Compound  Symmetry  System  Theory  Result
niobia  Pmma, no. 51  -1% isotropic strain within the (001) plane  MACE-MPA-0 (machine-learned potential)  energy relative to the unstrained cell 3.177 meV/atom; mean in-plane stress, positive in tension -3.922 GPa
SrSn2Se3  Immm, no. 71  uniaxial strain ε = +2.4% along [010]  PET-OMAD-S (machine-learned potential)  energy relative to the unstrained cell 5.402 meV/atom; uniaxial stress, positive in tension 2.500 GPa
NaHCl2  Pnnm, no. 58  uniaxial strain ε = +4.5% along [010]  vdW-DF-cx  energy relative to the unstrained cell 2.557 meV/atom; uniaxial stress, positive in tension 0.886 GPa
TiPt2Al5  I4/mmm  +2.4% uniaxial strain along [100], other dimensions held  EAM (force field)  energy relative to the unstrained cell 5.052 meV/atom; uniaxial stress, positive in tension 4.055 GPa
Ca8Co  Fm-3m, no. 225  uniaxial strain ε = +0.75% along [110]  DFT (r2SCAN)  energy relative to the unstrained cell 0.213 meV/atom; uniaxial stress, positive in tension 0.216 GPa
La2Ir4GeSi3  P-4m2, no. 115  -2.4% isotropic strain within the (001) plane  DFT (PBEsol)  energy relative to the unstrained cell 17.72 meV/atom; mean in-plane stress, positive in tension -6.711 GPa
Mg2GeSe4  Fd-3m, no. 227  +0.75% isotropic strain within the (001) plane  DFT (r2SCAN)  energy relative to the unstrained cell 0.654 meV/atom; mean in-plane stress, positive in tension 0.625 GPa
La2Cu2AlInGa4  Pmm2, no. 25  +1.5% equibiaxial strain in (100), other strain components zero  MACE-MPA-0 (machine-learned potential)  energy relative to the unstrained cell 4.561 meV/atom; mean in-plane stress, positive in tension 2.305 GPa
RbKCu4Cl4I2  Pm, no. 6  +4.5% equibiaxial strain in (100), other strain components zero  DFT (r2SCAN)  energy relative to the unstrained cell 8.755 meV/atom; mean in-plane stress, positive in tension 1.166 GPa
W6Cu7  R-3m, no. 166  uniaxial strain ε = +2% along [1-100]  EAM (force field)  energy relative to the unstrained cell 4.520 meV/atom; uniaxial stress, positive in tension 5.250 GPa
Pt3Ir2Co5  P3m1, no. 156  +0.75% isotropic strain within the (0001) plane  PET-OMat-S (machine-learned potential)  energy relative to the unstrained cell 2.029 meV/atom; mean in-plane stress, positive in tension 3.192 GPa
ZrTaMo4  Cmmm, no. 65  shear strain of +2.4% between the [010] and [001] directions  EAM (force field)  energy relative to the unstrained cell 2.975 meV/atom; shear stress 2.374 GPa
Ta2N  P-31m  -2.4% uniaxial strain along [1-100]  PET-MAD-S 1.6 (machine-learned potential)  energy relative to the unstrained cell 6.052 meV/atom; uniaxial stress, positive in tension -6.076 GPa
Fe3Ni2  P4/mmm, no. 123  uniaxial strain ε = -0.8% along [100]  MACE-MPA-0 (machine-learned potential)  energy relative to the unstrained cell 0.556 meV/atom; uniaxial stress, positive in tension -1.971 GPa
Pb4H6Cl10Si4  P-1, no. 2  uniaxial strain ε = -1.2% along [100]  rVV10  energy relative to the unstrained cell 0.220 meV/atom; uniaxial stress, positive in tension -0.234 GPa
HfTiSnS6  R-3, no. 148  uniaxial strain ε = +1.5% along [11-20]  rev-vdW-DF2  energy relative to the unstrained cell 1.435 meV/atom; uniaxial stress, positive in tension 1.516 GPa
cobalt distannide  I4/mcm, no. 140  +3% strain along [100], no Poisson relaxation  SevenNet-0 (machine-learned potential)  energy relative to the unstrained cell 5.391 meV/atom; uniaxial stress, positive in tension 2.914 GPa
graphite (carbon)  P63/mmc, no. 194  +1.5% strain along [1-100], no Poisson relaxation  rVV10  energy relative to the unstrained cell 6.230 meV/atom; uniaxial stress, positive in tension 15.08 GPa
CdZn6Se7  R3m, no. 160  +1.5% isotropic strain within the (0001) plane  Stillinger-Weber (force field)  energy relative to the unstrained cell 4.178 meV/atom; mean in-plane stress, positive in tension 1.922 GPa
Ga2Al4N3P3  Cm  -1% biaxial strain in the (100) plane  PET-OMAD-S (machine-learned potential)  energy relative to the unstrained cell 2.247 meV/atom; mean in-plane stress, positive in tension -2.360 GPa
Zr2InN  P63/mmc, no. 194  shear strain of +2.25% between the [0001] and [1-100] directions  PET-OMat-S (machine-learned potential)  energy relative to the unstrained cell 1.938 meV/atom; shear stress 1.597 GPa
Ti4N5  I4/m, no. 87  shear strain of +1.8% between the [110] and [001] directions  PET-OMat-S (machine-learned potential)  energy relative to the unstrained cell 1.780 meV/atom; shear stress 3.082 GPa
CaSnCl4  C2/m  +1.2% biaxial strain in the (100) plane  r2SCAN+rVV10  energy relative to the unstrained cell 1.052 meV/atom; mean in-plane stress, positive in tension 0.575 GPa
AgCu3  C2/m, no. 12  +2.4% isotropic strain within the (001) plane  PET-MAD-S 1.6 (machine-learned potential)  energy relative to the unstrained cell 5.623 meV/atom; mean in-plane stress, positive in tension 2.611 GPa